First-principles data

Formula & Symmetry & System & Theory & Result \\
\hline
Na2LaO6I & R-3 & - & hybrid DFT (HSE06) & lattice constant a 5.816 Å; lattice constant c 14.12 Å \\
Ga$_8$Se$_3$S$_5$ & P1, No. 1 & - & r2SCAN+D3(BJ) & lattice constant a 3.645 Å; lattice constant b 6.311 Å; lattice constant c 16.20 Å \\
A15 IrCr$_3$ & - & Ta on the Cr site, 1-in-24 replacement & DFT (r2SCAN) & lattice constant a 4.638 Å; mean distance from the doped site to its 14 nearest neighbours 2.741 Å; change in volume per atom 1.732 % \\
In$_2$Sc$_3$Te$_6$ & C2/m, No. 12 & - & DFT (r2SCAN) & lattice constant a 7.274 Å; lattice constant b 12.60 Å; lattice constant c 7.958 Å \\